{"formula": "ZrRhNiCu", "sg": "Pmmm", "case": "+4.5% uniaxial strain along [001], other dimensions held", "xc": "PET-OMAD-S (machine-learned potential)", "lowest optical phonon frequency at Γ (imaginary shown as negative) [cm⁻¹]": 130.7}